Within r2SCAN, ScRh$_{2}$PdB (Pmma) is found to have a formation energy per atom of -0.8 eV per atom.